Computed values

| compound | system | functional | remark | core-level In 3d binding-energy shift (relative to In on Zn's site at charge +1) [eV] |
|---|---|---|---|---|
| wurtzite zinc monoxide | substitutional Na impurity at the Zn site next to a substitutional In impurity at the Zn site, charge 0, atom: In with 4 O at 2.02 to 2.09 Å, part of the defect | PBEsol ΔSCF on r2SCAN geometries | such values missed their lab check, which had only other elements | -0.48 |